{"compound": "CdTe2Zn", "space_group": "Pmc21, no. 26", "method": "PET-OMAD-S (machine-learned potential)", "volume per atom [Å3/atom]": 31.0}
{"compound": "Cd4S3Se2TeZn2", "space_group": "P1, no. 1", "method": "GGA-PBEsol", "volume per atom [Å3/atom]": 25.2}
{"compound": "N2NbTi", "space_group": "I41/amd, no. 141", "method": "MS1", "volume per atom [Å3/atom]": 10.1}
{"compound": "Ca4TaNbP6", "space_group": "C2", "method": "r2SCAN meta-GGA", "volume per atom [Å3/atom]": 25.9}